## LuTaSe4 (space group P2/c), -3% uniaxial strain along [010], other dimensions held
HSE results
remark: without LO-TO splitting
top zone-centre optical mode: 280 cm-1

## Ni6Ga4AlIn (space group I4/mmm)
PET-OMat-S (machine-learned potential) results
speed of sound (shear waves, polycrystal): 2.384 km/s
elastic-constant Debye temperature T_D: 340.7 K

## EuMn2P2 (space group P-3m1), on the lattice of EuMn2As2
HSE12s results
maximum atom-resolved spin moment: 7.054 μB

## monoclinic V₂GaInO₈ (space group C2/m)
DFT-LDA results
computed band gap: 3.28 eV